crystal & symmetry & system & observed & theory & formation energy [eV/atom] \\
\hline
Y2WO6 & P212121 & no spin & Y2WO6 (P2/c): formation enthalpy = -3.373 eV/atom & r²SCAN & -3.30 \\
BaVO2N & Cm & - & - & r2SCAN+rVV10 & -2.39 \\